ferroelectric o-phase (Pca21) Hf0.5Zr0.5O2 (001) layer between two grounded Ti-terminated TiN (111) contacts, 8 cation planes thick, ordered alloy, at -1% biaxial strain, rock-salt TiN strained to fit the film, abrupt single-domain model, polarization counted from cubic fluorite | r2SCAN+rVV10 (remark: not checked against measurements) | out-of-plane polarization in the film's middle as a share of the bulk's 99 %
ferroelectric o-phase (Pca21) ZrO2 (001) layer between two grounded Hf-terminated HfN (111) contacts, 8 cation planes thick, rock-salt HfN strained to fit the film, abrupt single-domain model, polarization counted from cubic fluorite | r2SCAN+rVV10 (remark: not checked against measurements; a band edge is near the Fermi level in r2SCAN+rVV10, so carriers may spill into the film) | out-of-plane polarization in the film's middle as a share of the bulk's 80 %